{"compound": "Pt4Cs2SeS5", "space_group": "Cm", "method": "PET-OMat-S (machine-learned potential)", "bulk elastic modulus [GPa]": 27}